Computed values

H-terminated GaP(001)-(2×2), reaction GaCH3(g) + H* → GaH(CH3)* (insertion in a surface bond) at a surface P atom, each dimer carrying one hydrogen atom, supercell area 1.18 nm² / r²SCAN+rVV10 / Ga-P distance at the transition state (a bond that the reaction forms) 3.24 Å / Ga-H distance at the transition state (a bond that the reaction forms) 1.75 Å / P-H distance at the transition state (a bond that the reaction breaks) 1.73 Å / lower bound on the transition state's imaginary frequency 462 cm-1